DFT results

ScTiMn4 (F-43m), spins tetrahedral | BLYP (remark: doubtful) | energy relative to the parallel start: 15.53 meV per Mn atom
MnSb4Se7 (C2/m), spins up-up-down | r2SCAN (remark: doubtful) | energy relative to the parallel start: -1.357 meV per Mn atom
full-Heusler Cu2MnSn, spins up-up-down-down | PBEsol (remark: doubtful) | energy relative to the parallel start: 73.48 meV per Mn atom
CoMnVS4 (Cm), spins 120° spiral | AM05 (remark: doubtful: it includes the strain energy of another functional's geometry) | energy relative to the parallel start: 50.52 meV per Mn atom
MnAlGe (Pmmn), spins up-down-up-down | SOGGA (remark: doubtful: it includes the strain energy of another functional's geometry) | energy relative to the parallel start: 184.2 meV per Mn atom
Mn2PtAl3 (Pmmm), spins 90° spiral | LDA (remark: doubtful: it includes the strain energy of another functional's geometry) | energy relative to the parallel start: 1.985 meV per Mn atom
Cu2MnSbS4 (Fmm2), spins 120° spiral | WC (remark: doubtful) | energy relative to the parallel start: 51.08 meV per Mn atom
Mn3Cu3Se8 (R-3m), spins 120° order | HSE06 (remark: doubtful: the result may owe much to the strain of another method's geometry) | energy relative to the parallel start: 104.9 meV per Mn atom
MnNi3Ga2 (P-3m1), spins up-up-down | OFR2 (remark: doubtful) | energy relative to the parallel start: -2.711 meV per Mn atom
ZrNbMn4 (F-43m), spins up-up-down-down | GAM (remark: doubtful) | energy relative to the parallel start: -129.9 meV per Mn atom
MnPd5As (P4/mmm), spins up-up-down | LDA (remark: doubtful) | energy relative to the parallel start: 81.81 meV per Mn atom
Ba2PbMnO6 (P-3m1), spins 120° spiral | HSE06 (remark: doubtful) | energy relative to the parallel start: -10.79 meV per Mn atom
CdMnOS (Pmmn), spins 90° spiral | LDA (remark: doubtful) | energy relative to the parallel start: 7.526 meV per Mn atom
Nb2MnIr3 (Cmmm), spins 120° spiral | r2SCAN (remark: doubtful) | energy relative to the parallel start: 129.3 meV per Mn atom